Computed values

Calculations on the dissociation of adsorbed WOF4 into adsorbed WOF3 and F on W-covered, Si-terminated tetragonal WSi2(112) (18.5 W nm⁻²) (slab cell with a surface area of 1.24 nm²) with optB88-vdW//rev-vdW-DF2 (remark: the same calculation in rev-vdW-DF2 missed its lab check on clean surfaces' barriers; the layer is metastable; only an estimate, as no saddle converged; it binds differently on the clean surface; the clean surface's value is doubtful) yield a ΔE_TS relative to the clean surface (gas-phase reference for both) of -4.85 eV.

With optB88-vdW//rev-vdW-DF2, we obtain for NH3* dissociation into NH2* + H* on the Mo(110) surface at an acac coverage of 2.3 nm⁻² (1.75 nm² cell, acac: acetylacetonate) (remark: the same calculation in rev-vdW-DF2 missed its lab check on clean surfaces' barriers; the layer has a lower arrangement that the search missed; the clean surface's cell may differ in width) a ΔE_TS relative to the clean surface (gas-phase reference for both) of 0.24 eV.

With r2SCAN+rVV10//rev-vdW-DF2, we obtain for the decomposition of Al(CH3)3I* to Al(CH3)3* + I* over aluminum-terminated Al3Ta(110) with preadsorbed carbon (8.6 atoms/nm²) (slab cell with a surface area of 1.4 nm²) (remark: the same calculation in rev-vdW-DF2 missed its lab check on clean surfaces' barriers; the layer has a lower arrangement that the search missed; the surface itself rearranges; counts from the reactant's rearranged layer; may include a further rebuilding of the surface; the saddle is mainly another motion than the bond's breaking; the clean surface's value is doubtful) a ΔE_TS relative to the clean surface (gas-phase reference for both) of -1.37 eV.

Calculations on the reaction CH3OH* → CH2OH* + H* on Ru(0001) precovered with 1.3 hfac per nm² (1.59 nm² cell, hfac: hexafluoroacetylacetonate) with r2SCAN+rVV10//rev-vdW-DF2 (remark: the same calculation in rev-vdW-DF2 missed its lab check on clean surfaces' barriers; the clean surface's cell may differ in width) yield a ΔE_TS relative to the clean surface (gas-phase reference for both) of -0.31 eV.

With RPBE//rev-vdW-DF2, we obtain for CH3OH* dissociation into CH3O* + H* on the Rh(211) surface at an acac coverage of 1.7 nm⁻² (1.78 nm² cell, acac: acetylacetonate) (remark: the barrier may be too high, as the path starts above the reactants' lowest state; the clean surface's cell may differ in width) a ΔE_TS relative to the clean surface (gas-phase reference for both) of 0.22 eV.

Calculations on Ni(CH2CHCH2)2* → Ni(CH2CHCH2)(CH2CHCH)* + H* on Si-precovered Ni/Si-terminated NiSi(111) (2.6 Si/nm²) (slab cell with a surface area of 1.16 nm²) with rev-vdW-DF2 (remark: this method missed its lab check on clean surfaces' barriers; the barrier may be too low, as DFT didn't follow the whole path; it binds differently on the clean surface) yield a ΔE_TS relative to the clean surface (gas-phase reference for both) of 1.53 eV.

Calculations on the elementary step Ni(CH2CHCH2)2* → Ni(CH2CHCH2)* + CH2CHCH2* on the Al/Ni termination of NiAl(110) in the presence of 22.4 preadsorbed Ni atoms/nm² (slab cell with a surface area of 0.94 nm²) with RPBE//rev-vdW-DF2 (remark: the barrier may be too high, as the path starts above the reactants' lowest state; the saddle has no imaginary mode on a rigid slab; the surface itself rearranges; the layer rearranges into a higher form than its reference, and a lower one may exist; the saddle is mainly another motion than the bond's breaking; it binds differently on the clean surface) yield a ΔE_TS relative to the clean surface (gas-phase reference for both) of -2.15 eV.

Calculations on decomposition of SiH4* to SiH3* + H* on Ru/Si-terminated RuSi(110) in the CsCl structure type, preloaded with 13.4 O/nm² (slab cell with a surface area of 0.97 nm²) with rev-vdW-DF2 (remark: this method missed its lab check on clean surfaces' barriers; the layer has a lower arrangement that the search missed; the surface itself rearranges; counts from the reactant's rearranged layer; the top may be too high, as its layer is in a higher form than the reactant's; may include a further rebuilding of the surface; DFT didn't follow the whole path; an earlier saddle may be higher; it binds differently on the clean surface) yield a ΔE_TS relative to the clean surface (gas-phase reference for both) of 1.52 eV.